r2SCAN-D4//ωB97X-D3(BJ) predicts that gaseous SnMe (name: methyltin) (remark: not checked against measurements) has a vertical IE of 6.89 eV, an adiabatic IP of 6.87 eV, a vertical electron affinity of 0.99 eV, an adiabatic electron affinity (AEA) of 1.04 eV and a VDE of the anion of 1.06 eV. ωB97M-V//ωB97X-D3(BJ) gives gaseous YCl3(NCMe) (name: (acetonitrile)trichloroyttrium) (remark: not checked against measurements) a vertical IE of 10.62 eV, an adiabatic IP of 9.61 eV, a vertical electron affinity of 0.20 eV, an adiabatic electron affinity (AEA) of 1.31 eV and a VDE of the anion of 2.86 eV. B2GP-PLYP-D3(BJ)//ωB97X-D3(BJ) predicts that gaseous TaCl4(NC4H8) (name: tetrachloro(pyrrolidino)tantalum) (remark: not checked against measurements) has a vertical IE of 9.52 eV, an adiabatic IP of 8.40 eV, a vertical electron affinity of 1.48 eV, an adiabatic electron affinity (AEA) of 1.80 eV and a VDE of the anion of 2.11 eV. ωB97M-V//ωB97X-D3(BJ) predicts that gaseous Ni(PMe3) (name: (trimethylphosphine)nickel) (remark: not checked against measurements; unsure, as CCSD(T) disagrees; the double hybrid and the other functionals disagree; a ground state's spin is unsure) has a vertical IE of 5.39 eV, an adiabatic IP of 5.24 eV and an electron affinity (adiabatic, anion in loosely held pieces) of 0.23 eV. r2SCAN-D4//ωB97X-D3(BJ) predicts that gaseous GaCl2(dmae) (name: dichloro(2-dimethylaminoethoxo)gallium) (remark: not checked against measurements) has a vertical IE of 9.22 eV, an adiabatic IP of 8.83 eV, an adiabatic electron affinity (rearranged anion) of 0.51 eV and a vertical detachment energy (VDE) of the structurally rearranged anion of 3.06 eV. B2GP-PLYP-D3(BJ)//ωB97X-D3(BJ) gives gaseous AlMe2(iPr) (name: isopropyldimethylaluminium) a vertical IE of 8.81 eV and an adiabatic IP of 7.89 eV. PBE0-D3(BJ)//ωB97X-D3(BJ) predicts that gaseous In(NMe2)3 (name: tris(dimethylamido)indium) (remark: not checked against measurements) has a vertical IE of 7.09 eV, an adiabatic IP of 6.87 eV, an adiabatic electron affinity (AEA) of 0.92 eV and a VDE of the anion of 1.49 eV. CCSD(T)//ωB97X-D3(BJ) gives gaseous PH2(SiMe3) (name: (trimethylsilyl)phosphine) (remark: not checked against measurements) a vertical IE of 9.19 eV and an adiabatic IP of 8.34 eV. B2GP-PLYP-D3(BJ)//ωB97X-D3(BJ) gives gaseous AlMe2(NiPr2) (name: (diisopropylamido)dimethylaluminium) a vertical IE of 7.82 eV. r2SCAN-D4//ωB97X-D3(BJ) gives gaseous CrO2H2 (name: dihydridodioxochromium) (remark: not checked against measurements; the double hybrid and the other functionals disagree) a vertical IE of 12.04 eV, a first adiabatic ionization energy (cation relaxes to a rearranged structure) of 8.24 eV, a vertical electron affinity of 2.41 eV, an adiabatic electron affinity (AEA) of 3.03 eV and a VDE of the anion of 3.37 eV. PBE0-D3(BJ)//ωB97X-D3(BJ) gives gaseous S(OH)(OiPr) (name: hydroxo(isopropoxo)sulfur) (remark: not checked against measurements) a vertical IE of 8.62 eV, an adiabatic IP of 7.97 eV, an adiabatic electron affinity (rearranged anion) of 1.24 eV and a vertical detachment energy (VDE) of the structurally rearranged anion of 2.10 eV. B2GP-PLYP-D3(BJ)//ωB97X-D3(BJ) gives gaseous YOBr (name: bromooxoyttrium) (remark: not checked against measurements) a vertical IE of 9.50 eV, an adiabatic IP of 9.03 eV, a vertical electron affinity of 1.31 eV, an adiabatic electron affinity (AEA) of 1.44 eV and a VDE of the anion of 1.44 eV. PBE0-D3(BJ)//ωB97X-D3(BJ) gives gaseous Ga(EtCp)Me (name: (ethylcyclopentadienyl)(methyl)gallium) (remark: not checked against measurements) a vertical IE of 6.68 eV, an adiabatic IP of 5.18 eV, a vertical electron affinity of 0.69 eV, an adiabatic electron affinity (rearranged anion) of 1.56 eV and a vertical detachment energy (VDE) of the structurally rearranged anion of 2.21 eV. PBE0-D3(BJ)//ωB97X-D3(BJ) predicts that gaseous HfCpH (name: (cyclopentadienyl)hydridohafnium) (remark: not checked against measurements; a ground state's spin is unsure; a structure keeps a stray imaginary mode) has a vertical IE of 6.57 eV, an adiabatic IP of 6.09 eV, a vertical electron affinity of 0.33 eV and an adiabatic electron affinity (AEA) of 0.36 eV. B2GP-PLYP-D3(BJ)//ωB97X-D3(BJ) predicts that gaseous SnH2(OMe) (name: dihydrido(methoxo)tin) (remark: not checked against measurements) has a vertical IE of 8.15 eV, an adiabatic IP of 7.25 eV, a vertical electron affinity of 1.44 eV, an adiabatic electron affinity (AEA) of 2.15 eV and a VDE of the anion of 2.74 eV. B2GP-PLYP-D3(BJ)//ωB97X-D3(BJ) gives gaseous RhF(NH2) (name: amidofluororhodium) (remark: not checked against measurements; a ground state's spin is unsure) a vertical IE of 9.42 eV, a vertical electron affinity of 1.98 eV and an adiabatic electron affinity (AEA) of 2.10 eV.